DFT results

Q: What does DD-PBE0 on HSE06 geometries give for Al-site Ir in AlN (aluminum nitride) (charge -1, spin 3/2, about C3v symmetry, nucleus: Al with 4 N at 1.89 Å, 5.12 Å from the atom with the most spin) (remark: the isotropic part lacks core polarization)?
A: The isotropic hyperfine parameter a for ²⁷Al is 3.05 MHz and the axial part b of the aluminum-27 hyperfine interaction (A∥ = A_iso + 2b) is 0.37 MHz.